m-hafnium dioxide, tin-on-hafnium substitution, charge +1, spin 1/2, about C1 symmetry, nucleus: O with 1 Sn at 2.03 Å and 2 Hf at 2.05 to 2.15 Å, 2.73 Å from the atom with the most spin; DD-PBE0 on HSE06 geometries; a$_{iso}$(¹⁷O) -3.21 MHz; ¹⁷O dipolar hyperfine coupling T (A∥ = a$_{iso}$ + 2T) -4.89 MHz; oxygen-17 quadrupole coupling constant (QCC) -3.18 MHz; spin density integrated over the atom's Voronoi cell 0.025 electrons
α-quartz silicon dioxide (P3$_{2}$21, no. 154), phosphorus–phosphorus defect pair ($\mathrm{P_{Si}}$–$\mathrm{P_{Si}}$), charge +1, spin 1/2, about C1 symmetry, nucleus: O with 1 P at 1.57 Å and 1 Si at 1.65 Å, 1.57 Å from the atom with the most spin; HSE06 (remark: this charge is never the stable one); a$_{iso}$(¹⁷O) -29.9 MHz; ¹⁷O dipolar hyperfine coupling T (A∥ = a$_{iso}$ + 2T) -7.33 MHz; oxygen-17 quadrupole coupling constant (QCC) -7.66 MHz; electric field gradient asymmetry parameter 0.27; spin density integrated over the atom's Voronoi cell 0.041 electrons; s contribution to the site's PAW-sphere spin magnetisation 0.003 electrons
zinc(II) oxide (ZnO), vanadium-on-zinc substitution, charge +2, spin 1/2, about Cs symmetry, nucleus: O with 1 V at 1.81 Å and 3 Zn at 2.09 to 2.13 Å, 1.81 Å from the atom with the most spin, mean of 2 alike; DD-PBE0 on HSE06 geometries; a$_{iso}$(¹⁷O) 2.68 MHz; ¹⁷O dipolar hyperfine coupling T (A∥ = a$_{iso}$ + 2T) -6.08 MHz; oxygen-17 quadrupole coupling constant (QCC) 1.28 MHz; spin density integrated over the atom's Voronoi cell 0.011 electrons
baddeleyite (zirconium oxide), silicon-on-zirconium substitution, charge +1, spin 1/2, about C1 symmetry, nucleus: O with 3 Zr at 2.08 to 2.17 Å, 2.71 Å from the atom with the most spin; HSE06; a$_{iso}$(¹⁷O) -5.50 MHz; ¹⁷O dipolar hyperfine coupling T (A∥ = a$_{iso}$ + 2T) -4.73 MHz; oxygen-17 quadrupole coupling constant (QCC) 1.07 MHz; electric field gradient asymmetry parameter 0.78; spin density integrated over the atom's Voronoi cell 0.025 electrons; s contribution to the site's PAW-sphere spin magnetisation 0.001 electrons
alpha-aluminium oxide, carbon–vacancy defect pair ($\mathrm{C_{Al}}$–$\mathrm{V_{Al}}$), charge +2, spin 2, about C1 symmetry, nucleus: O with 4 Al at 1.86 to 2.06 Å, 2.41 Å from the atom with the most spin; DD-PBE0 on HSE06 geometries (remark: the ground state is unsure); a$_{iso}$(¹⁷O) -7.12 MHz; ¹⁷O dipolar hyperfine coupling T (A∥ = a$_{iso}$ + 2T) -6.42 MHz; oxygen-17 quadrupole coupling constant (QCC) -0.94 MHz; spin density integrated over the atom's Voronoi cell 0.146 electrons
InGaZnO4 (P2/m), interstitial O, Ga and Zn ordered in rows, charge -1, spin 1/2, about Cs symmetry, nucleus: O with 1 Ga at 1.82 Å, 1 O at 2.08 Å, 2 Zn at 2.15 to 2.17 Å and 1 In at 2.31 Å, 2.08 Å from the atom with the most spin; PBEsol on HSE06 geometries (remark: this charge is never the stable one; the state is in doubt); a$_{iso}$(¹⁷O) -73.4 MHz; ¹⁷O dipolar hyperfine coupling T (A∥ = a$_{iso}$ + 2T) -69.1 MHz; oxygen-17 quadrupole coupling constant (QCC) -5.13 MHz; spin density integrated over the atom's Voronoi cell 0.418 electrons
alpha-quartz germanium oxide, boron-on-germanium substitution, charge +1, spin 1, about C1 symmetry, nucleus: O with 1 B at 1.48 Å and 1 Ge at 1.83 Å, 2.4 Å from the atom with the most spin; HSE06 (remark: a lower, rearranged state exists); a$_{iso}$(¹⁷O) -22.0 MHz; ¹⁷O dipolar hyperfine coupling T (A∥ = a$_{iso}$ + 2T) -44.9 MHz; oxygen-17 quadrupole coupling constant (QCC) 8.66 MHz; electric field gradient asymmetry parameter 0.70; spin density integrated over the atom's Voronoi cell 0.566 electrons; s contribution to the site's PAW-sphere spin magnetisation 0.010 electrons
β-gallia, nitrogen in an interstitial position, charge +2, spin 1/2, about C1 symmetry, nucleus: O with 1 N at 1.30 Å and 2 Ga at 1.99 to 2.17 Å, 1.3 Å from the atom with the most spin; HSE06; a$_{iso}$(¹⁷O) -13.9 MHz; ¹⁷O dipolar hyperfine coupling T (A∥ = a$_{iso}$ + 2T) -27.8 MHz; oxygen-17 quadrupole coupling constant (QCC) -12.0 MHz; electric field gradient asymmetry parameter 0.73; spin density integrated over the atom's Voronoi cell 0.144 electrons; s contribution to the site's PAW-sphere spin magnetisation 0.002 electrons
c-indium sesquioxide, lithium-on-indium substitution, charge -1, spin 1/2, on the In site with 6 O at a mean 2.19 Å, about C1 symmetry, nucleus: O with 4 In at 2.16 to 2.28 Å, 2.64 Å from the atom with the most spin; DD-PBE0 on HSE06 geometries (remark: this charge is never the stable one); a$_{iso}$(¹⁷O) -13.0 MHz; ¹⁷O dipolar hyperfine coupling T (A∥ = a$_{iso}$ + 2T) -14.8 MHz; oxygen-17 quadrupole coupling constant (QCC) -1.14 MHz; spin density integrated over the atom's Voronoi cell 0.082 electrons
hafnium zirconate (HfZrO$_{4}$) (Pc, no. 7), vacancy–vacancy defect pair ($\mathrm{V_{O}}$–$\mathrm{V_{Zr}}$), polar orthorhombic phase, Hf and Zr in alternate (001) planes, charge -1, spin 1/2, on the O site with 1 Hf and 2 Zr at a mean 2.11 Å, about C1 symmetry, nucleus: O with 2 Zr at 2.07 to 2.15 Å, 1 Hf at 2.19 Å and 1 O at 2.21 Å, 2.21 Å from the atom with the most spin; HSE06 (remark: this charge is never the stable one); a$_{iso}$(¹⁷O) -54.1 MHz; ¹⁷O dipolar hyperfine coupling T (A∥ = a$_{iso}$ + 2T) -44.8 MHz; oxygen-17 quadrupole coupling constant (QCC) -3.81 MHz; electric field gradient asymmetry parameter 0.21; spin density integrated over the atom's Voronoi cell 0.270 electrons; s contribution to the site's PAW-sphere spin magnetisation 0.008 electrons
cubic Y2O3 (Ia-3), N on O's site, charge 0, spin 1/2, about C1 symmetry, nucleus: O with 4 Y at 2.25 to 2.34 Å, 2.95 Å from the atom with the most spin; r2SCAN on HSE06 geometries (remark: in a test radical the isotropic part was over 25% off the all-electron value); a$_{iso}$(¹⁷O) -4.14 MHz; ¹⁷O dipolar hyperfine coupling T (A∥ = a$_{iso}$ + 2T) -3.44 MHz
ZrSiO4 (I41/amd), vacancy of Si, charge -1, spin 1/2, about C1 symmetry, nucleus: O with 1 O at 1.31 Å, part of the defect and with the most spin; DD-PBE0 on HSE06 geometries (remark: the state is in doubt); a$_{iso}$(¹⁷O) -58.8 MHz; ¹⁷O dipolar hyperfine coupling T (A∥ = a$_{iso}$ + 2T) -116 MHz; oxygen-17 quadrupole coupling constant (QCC) 19.0 MHz; spin density integrated over the atom's Voronoi cell 0.670 electrons
HfSiO4 (I41/amd), vacancy of Hf next to a vacancy of O, charge -3, spin 1/2, about Cs symmetry, nucleus: O with 1 Si at 1.60 Å and 1 Hf at 1.97 Å, 4.0 Å from the atom with the most spin; r2SCAN on HSE06 geometries (remark: in a test radical the isotropic part was over 25% off the all-electron value); a$_{iso}$(¹⁷O) -3.70 MHz; ¹⁷O dipolar hyperfine coupling T (A∥ = a$_{iso}$ + 2T) -1.71 MHz